First-principles data

Within LDA, CoZnAg$_{2}$TeO$_{6}$ (C2) is found to have a density of states within about 0.4 eV of the Fermi level of 0.377 states/eV per atom, a spin polarisation near the Fermi level of -86.19 % and a largest spin moment on one atom of 2.488 μB.

Within PBEsol, neutral Sn$_{\mathrm{Ti}}$ in SnPdTi$_{6}$ (Pm$\bar{3}$) (calculated in a cell of 32 atoms) is found to have a density of states within about 0.4 eV of the Fermi level of 1.159 states/eV per atom.

Within PBEsol, Ga$_{\mathrm{Ni}}$ (next to 4 Ni, 4 Pd and 4 Pt) in Ni$_{3}$Pd$_{3}$PtFe (P$\bar{4}$m2) (substitution level 1/12) is found to have a density of states within about 0.4 eV of the Fermi level of 1.163 states/eV per atom, a spin polarisation near the Fermi level of -43.59 %, a net spin moment of the cell of 23.43 μB and a largest spin moment on one atom of 3.142 μB.

Within HSE06, Ir$_{\mathrm{Ru}}$ in Ni$_{2}$RuW (P4/mmm) (substitution level 1/8) is found to have a density of states within about 0.4 eV of the Fermi level of 0.527 states/eV per atom.

Au substituting for Ni in LaNiCuGa (R3m) (1 in 8) was studied in r²SCAN, where its density of states within about 0.4 eV of the Fermi level equals 0.682 states/eV per atom.

Within r²SCAN+D3(BJ), Y$_{4}$PSe$_{2}$S (P2/m) is found to have a density of states within about 0.4 eV of the Fermi level of 0.358 states/eV per atom.

Mn$_{\mathrm{Co}}$ in GaCo$_{2}$Sc$_{3}$ (P4/mmm) (substitution level 1/8) was studied in HSE12s, where its density of states within about 0.4 eV of the Fermi level equals 0.413 states/eV per atom, its spin polarisation near the Fermi level equals 10.14 % and its largest spin moment on one atom equals 4.444 μB.

Within HSE06, neutral V$_{\mathrm{Ni}}$ in NiTi$_{2}$ (I4/mcm) (calculated in a cell of 24 atoms) is found to have a density of states within about 0.4 eV of the Fermi level of 0.944 states/eV per atom.